Q: What does r2SCAN give for Ni6 Pt5 in P1?
A: The magnetic moment is 0.63 μB/atom.

Q: What does r2SCAN give for Mg2Al4ZrTiN8 in P1?
A: The magnetic moment is 0.00 μB/atom.